Computed values

Calculations on Pt5Ag7 (Pm) with DFT-r2SCAN yield a states at the Fermi level of 0.40 per eV per atom.
Calculations on K<sub>3</sub>Mo<sub>4</sub>O<sub>13</sub>F·3H<sub>2</sub>O (P-1) with DFT-r2SCAN yield an electrons per atom (filled shells, H 1s) of 0.3, a band centre from the valence band top (filled shells, H 1s) of -6.01 eV, an electrons per atom (filled shells, F 2p) of 5.6 and a band centre from the valence band top (filled shells, F 2p) of -2.96 eV.